* LiTlHPO3 [C2], N on O's site, site 4c at 0.15 0.56 0.59: DD-RSH-CAM (+/0) donor level above the valence band 2.10 eV, (+/0) donor level below the conduction band 4.25 eV, (0/-) acceptor level above the valence band 2.86 eV, (0/-) acceptor level below the conduction band 3.49 eV
* BiCdS2Br [C2/m], Bi monovacancy: r2SCAN with HSE06 band edges (3+/+) transition level above the valence band 0.57 eV, (3+/+) transition level below the conduction band 2.01 eV, (+/3-) transition level above the valence band 1.33 eV, (+/3-) transition level below the conduction band 1.25 eV
* Ca2BiO2(AsO4) [Cmc21], Bi-on-Ca antisite defect: r2SCAN with HSE06 band edges (remark: further charges may be stable) (+/-) transition level above the valence band 3.14 eV, (+/-) transition level below the conduction band 1.39 eV
* zinc-blende GaAs [F-43m], As on Ga's site next to As on Ga's site: DFT-HSE06 (remark: the host may rearrange around As_Ga–As_Ga(0); at or just beyond a band edge in HSE06) (0/2-) transition level above the valence band 1.40 eV, (0/2-) transition level below the conduction band -0.05 eV
* β-Ga2O3 [C2/m], N on O's site next to Ti on Ga's site: DFT-r2SCAN (remark: N_O–Ti_Ga(+5) may not be converged; N_O–Ti_Ga(+4) may not be converged; the host may rearrange around N_O–Ti_Ga(+5)) (5+/4+) transition level above the valence band -0.38 eV
* CaB12H12 [C2/c], H vacancy, site 8f at 0.23 0.46 0.4: DD-RSH-CAM (remark: further charges may be stable) (+/0) donor level above the valence band 3.42 eV, (+/0) donor level below the conduction band 4.56 eV, (0/-) acceptor level above the valence band 5.87 eV, (0/-) acceptor level below the conduction band 2.11 eV
* PbFCl-type NdSF, S-on-F antisite defect: DFT-HSE06 (remark: 4f levels left out) (+/-) transition level above the valence band 1.03 eV, (+/-) transition level below the conduction band 1.13 eV
* La4Si2O7Se3 [I41/amd], La vacancy, site 16h at 0 0.01 0.33: r2SCAN with HSE06 band edges (remark: further charges may be stable) (+/2-) transition level above the valence band 0.54 eV, (+/2-) transition level below the conduction band 2.79 eV, (2-/3-) triple acceptor level above the valence band 1.05 eV, (2-/3-) triple acceptor level below the conduction band 2.28 eV
* Mg8B5N10I [Imma], B monovacancy, site 8h at 0 0.11 0.1: r2SCAN with HSE06 band edges (3+/2+) triple donor level above the valence band 0.42 eV, (3+/2+) triple donor level below the conduction band 3.51 eV, (2+/+) double donor level above the valence band 2.08 eV, (2+/+) double donor level below the conduction band 1.85 eV, (+/0) donor level above the valence band 2.52 eV, (+/0) donor level below the conduction band 1.41 eV
* wurtzite AlN [P63mc], Ge on Al's site next to interstitial H: PBE0 (2+/0) transition level above the valence band 3.08 eV, (0/2-) transition level above the valence band 5.49 eV
* ordered CdSe0.5S0.5 [P-4m2], N-for-S substitution: r2SCAN+rVV10 with HSE06 band edges (0/-) acceptor level above the valence band 0.48 eV, (0/-) acceptor level below the conduction band 1.28 eV
* SnGeTe2 [Pnma], Te vacancy, site 4c at 0.39 0.25 0.66: r2SCAN+rVV10 with HSE06 band edges (remark: further charges may be stable) (2+/0) transition level above the valence band 0.13 eV, (2+/0) transition level below the conduction band 0.46 eV
* zinc rhodium fluoride (ZnRhF5) [C2/c], Rh-on-Zn antisite defect: r2SCAN with HSE06 band edges (remark: further charges may be stable) (+/0) donor level above the valence band 1.78 eV, (+/0) donor level below the conduction band 1.45 eV
* Ag2CdGeTeSe3 [Cm], interstitial H: DFT-HSE06 (+/0) donor level above the valence band 0.69 eV, (+/0) donor level below the conduction band 0.01 eV
* BaMgO2 [P4/nmm], Li on Mg's site: DFT-HSE06 (remark: further charges may be stable) (+/0) donor level above the valence band 0.27 eV, (+/0) donor level below the conduction band 3.91 eV, (0/-) acceptor level above the valence band 0.78 eV, (0/-) acceptor level below the conduction band 3.41 eV
* magnesium mercury zinc sulfide (MgHgZn2S4) [I-42m], interstitial H: r2SCAN with HSE06 band edges (remark: further charges may be stable) (+/-) transition level above the valence band 2.24 eV, (+/-) transition level below the conduction band 0.44 eV
* zircon-type ZrSiO4, defect pair of an O monovacancy and interstitial H: DFT-r2SCAN (-/2-) double acceptor level above the valence band 4.74 eV, (2-/3-) triple acceptor level above the valence band 5.33 eV
* wurtzite BeTe [P63mc], Cu-for-Be substitution: r2SCAN with HSE06 band edges (remark: further charges may be stable) (0/-) acceptor level above the valence band 0.46 eV, (0/-) acceptor level below the conduction band 2.45 eV
* sodium praseodymium oxide (NaPrO2) [I41/amd], O monovacancy: DFT-HSE06 (remark: further charges may be stable; 4f levels left out) (2+/+) double donor level above the valence band 2.49 eV, (2+/+) double donor level below the conduction band 2.25 eV, (+/0) donor level above the valence band 3.69 eV, (+/0) donor level below the conduction band 1.05 eV
* barium niobium oxide (Ba2Nb2O7) [Cmc21], N-for-O substitution, site 4a at 0 0.15 0.98: r2SCAN with HSE06 band edges (3+/2+) triple donor level above the valence band 1.26 eV, (3+/2+) triple donor level below the conduction band 3.00 eV, (0/-) acceptor level above the valence band 1.91 eV, (0/-) acceptor level below the conduction band 2.34 eV
* Cu2CdSnS4 [Pmn21], Cu vacancy: DD-RSH-CAM (0/-) acceptor level above the valence band 0.07 eV, (0/-) acceptor level below the conduction band 1.49 eV
* 4H-SiC [P63mc], Er on C's site, site 2a at 0 0 0.19: r2SCAN with HSE06 band edges (remark: further charges may be stable; 4f levels left out) (3+/2+) triple donor level above the valence band 1.26 eV, (3+/2+) triple donor level below the conduction band 1.88 eV, (2+/+) double donor level above the valence band 2.08 eV, (2+/+) double donor level below the conduction band 1.06 eV, (+/-) transition level above the valence band 2.63 eV, (+/-) transition level below the conduction band 0.52 eV
* SiS2 [P21/c], S vacancy, site 4e at 0.25 0.14 0.49: DD-RSH-CAM (2+/0) transition level above the valence band 1.35 eV, (2+/0) transition level below the conduction band 3.61 eV, (0/-) acceptor level above the valence band 4.24 eV, (0/-) acceptor level below the conduction band 0.72 eV, (-/2-) double acceptor level above the valence band 4.77 eV, (-/2-) double acceptor level below the conduction band 0.18 eV
* alpha-Al2O3 [R-3c], Mg on Al's site next to a vacancy of Al: DFT-HSE06 (remark: Mg_Al–v_Al(-4) may not be converged; Mg_Al–v_Al can rearrange into a lower defect) (3-/4-) transition level above the valence band 2.72 eV, (3-/4-) transition level below the conduction band 5.38 eV